Calculated properties

crystal; space group; method; remark; energy of mixing from CdHg2ZnS4 and CdMg2ZnS4 in the C2 structure [meV/atom]
Cd2MgHg3Zn2S8; C2, No. 5; HSE06; doubtful: it includes the strain energy of another functional's geometry; -0.156